Simulation summary

- AgCuHgGeS₄ [I4̄]: r2SCAN meta-GGA volumetric mass density 5.55 g/cm³, formation energy with respect to competing phases 6 meV atom⁻¹, E_coh 3.20 eV per atom
- LiCaN [Pnma]: derived from AMSET without the carriers' screening of phonons (r²SCAN's bands fitted to HSE06's, with spin-orbit coupling), and from the phonons' Boltzmann equation (r²SCAN) ZT_max (p-type, T = 900 K, κ_ph scaled from 300 K) 0.090
- tetragonal Gd₂Mo₃O₁₂: HSE06, on the structure from r²SCAN ε_∞ 3.13
- SrPdAu4 [P-6m2], start: PBEsol: G₀W₀@PBEsol PBEsol+G0W0 quasiparticle lifetime of electrons 2 eV above the Fermi level 7.91 fs, electron λ_inel (2 eV, G₀W₀ on PBEsol) 5.9 nm, τ_h at 2 eV (G₀W₀, PBEsol starting point) 14.5 fs, hole inelastic mean free path at 2 eV (G0W0 on top of PBEsol) 2.1 nm, electron λ_inel (5 eV, G₀W₀ on PBEsol) 1.1 nm
- BiIrS [P213]: r2SCAN meta-GGA volumetric mass density 12.16 g/cm³, formation energy with respect to competing phases -31 meV atom⁻¹, E_coh 4.46 eV per atom [expt.: density 12.41 g/cm³ (pyrite type, 298 K, ordered, X-ray density)]
- Mn₅PdS₈ [C2/m]: r2SCAN meta-GGA volumetric mass density 4.05 g/cm³, formation energy with respect to competing phases 54 meV atom⁻¹, E_coh 3.96 eV per atom, DOS(E_F) 0.32 per eV per atom
- Ruddlesden–Popper Ba₃Zr₂O₇: r2SCAN meta-GGA static dielectric constant 38.1
- KGaTe [Imma]: r2SCAN meta-GGA net magnetic moment μ 0.00 μB per atom